Calculated properties

Q: What does HSE06 hybrid DFT give for silicon substituting for hafnium adjacent to tungsten substituting for hafnium in monoclinic hafnia (P21/c, monoclinic) (charge -2, spin 1, about C1 symmetry, nucleus: Si with 3 O at 1.67 to 1.70 Å, part of the defect, 3.66 Å from the atom with the most spin) (remark: may be spin-contaminated)?
A: The integrated spin magnetization in the atom's Voronoi volume is -0.598 electrons, the integrated s spin density inside the atomic PAW sphere is -0.173 electrons, the PAW-sphere p spin population of the atom is -0.171 electrons and the integrated d spin density inside the atomic PAW sphere is -0.006 electrons.